Computed values

Within MACE-MPA-0 (machine-learned potential), Fe_Si (site 2 of 2) in trigonal SnSi₅C₆ in P31m, trigonal (1 in 15) is found to have a substitution energy of 2.7 eV.
Nb_Hf in monoclinic HfZrS₄ in C2/m, monoclinic (1 in 6) was studied in PBE+D3(BJ), where its substitution energy equals 2.2 eV.
Hg_In (site 2 of 2) in rhombohedral In₂ScGaO₆ in R3, rhombohedral (1 in 8) was studied in LDA (remark: doubtful: it includes the strain energy of another functional's geometry), where its substitution energy equals 4.3 eV.
Within PBE, Y substituting for Zr in HfZrO4 in Pban (1 in 4) is found to have a substitution energy of 2.1 eV.
Within PBE+D3(BJ), O substituting for S in Bi3Te2S in P-3m1 (1 in 6) is found to have a substitution energy of -0.5 eV.
P_S in triclinic Sb₂SSeTe in P1̄, triclinic (1 in 6) was studied in PW91 (remark: doubtful: it includes the strain energy of another functional's geometry), where its substitution energy equals 1.2 eV.
Re substituting for Mo (site 1 of 3) in WMo3S5Se3 in Cm (1 in 6) was studied in PBE+D3(BJ), where its substitution energy equals 1.7 eV.
Within PBEsol, Nb_W in δ-WN (1 in 18) is found to have a substitution energy of -2.4 eV.
Within PBE, P substituting for O in Li8S3O in Pm-3m (1 in 4) is found to have a substitution energy of 4.2 eV.
Within r2SCAN, B_Si in epsilon-FeSi in P2₁3, cubic (1 in 16) (remark: doubtful: the cells may be in different spin or electronic states, so their differences needn't come from the stated change) is found to have a substitution energy of 0.9 eV.
Within PBE, Cl_O in rutile VO₂ in P4₂/mnm, tetragonal (1 in 16) (remark: doubtful: it includes the strain energy of another functional's geometry) is found to have a substitution energy of 2.6 eV.
Si_Al (site 2 of 3) in triclinic Na₇Al₃O₈ in P1̄, triclinic (1 in 6) was studied in r2SCAN, where its substitution energy equals 1.6 eV.
Within PBE+D3(BJ), Sb_Te in trigonal TaMoSe₃Te in P3m1, trigonal (1 in 4) is found to have a substitution energy of 0.5 eV.
Cd_Ga in trigonal GaAlB₂N₄ in P3m1, trigonal (1 in 4) was studied in PBE (remark: doubtful), where its substitution energy equals 4.5 eV.
Within MACE-MPA-0 (machine-learned potential), Te substituting for S in a sheet of Hf3Se5S (1 in 4) is found to have a substitution energy of 1.1 eV.
Within PBE+D3, C substituting for N (next to 1 Ge and 3 Si) in GeSi2N4 in Imma (1 in 16) (remark: doubtful: it includes the strain energy of another functional's geometry) is found to have a substitution energy of 3.7 eV.
Within r2SCAN, Bi substituting for Sn in PbSnSSe in R3m (1 in 7) (remark: doubtful: it includes the strain energy of another functional's geometry) is found to have a substitution energy of 0.8 eV.
S_N (site 1 of 2) in γ-Nb₄N₃ (1 in 15) was studied in PBE, where its substitution energy equals 2.6 eV.
I substituting for S in GeSSe in P3m1 (1 in 9) was studied in PBE+D3(BJ), where its substitution energy equals -0.2 eV.
Within PBE, N_S in tetragonal Li₅CuO₂S in P4/mmm, tetragonal (1 in 4) is found to have a substitution energy of 4.7 eV.
O substituting for N in δ′-NbN in P63/mmc (1 in 18) was studied in SevenNet-l3i5 (machine-learned potential), where its substitution energy equals -0.9 eV.
Bi_Sn in hexagonal Si₂GeSn in P6̄m2, hexagonal (1 in 8) was studied in PET-MAD-S 1.6 (machine-learned potential), where its substitution energy equals 0.8 eV.
Nb_Ti in La₂Ti₂O₇ pyrochlore (1 in 8) was studied in PET-OMat-S (machine-learned potential), where its substitution energy equals 1.0 eV.
Within revTPSS, Ce_Si (site 2 of 2) in tetragonal GeSi₅N₈ in I4̄, tetragonal (1 in 10) (remark: doubtful: it includes the strain energy of another functional's geometry) is found to have a substitution energy of 0.6 eV.
Pb substituting for Cu in delafossite CuInO2 in R-3m (1 in 7) was studied in PBE, where its substitution energy equals 0.6 eV.
Within PET-OMat-S (machine-learned potential), Hf substituting for Sc (site 1 of 3) in Sc5AlN6 in C2/m (1 in 15) is found to have a substitution energy of -0.4 eV.
Within PET-OMat-S (machine-learned potential), Ge_Sb in trigonal In₂PSb in P3m1, trigonal (1 in 9) is found to have a substitution energy of 0.6 eV.
Within r2SCAN, Ge_P (next to 4 In) in tetragonal AlIn₂Ga₂P₅ in I4̄m2, tetragonal (1 in 25) (remark: doubtful: it includes the strain energy of another functional's geometry) is found to have a substitution energy of 1.9 eV.
Ga_Hg in potarite (PdHg) in P4/mmm, tetragonal (1 in 16) was studied in SCAN (remark: doubtful: it includes the strain energy of another functional's geometry), where its substitution energy equals -0.5 eV.
C_N in Zr₂AlN MAX phase (1 in 8) was studied in LDA (remark: doubtful: it includes the strain energy of another functional's geometry), where its substitution energy equals 2.6 eV.
Bi_Si (next to 1 Si and 3 Sn) in trigonal Si₃CSn₂ in P3m1, trigonal (1 in 12) was studied in PBEsol, where its substitution energy equals 1.0 eV.
Cl_S (site 4 of 7) in monoclinic W₂Mo₂S₇Se in Cm, monoclinic (1 in 14) was studied in PBE (remark: doubtful: it includes the strain energy of another functional's geometry), where its substitution energy equals 1.5 eV.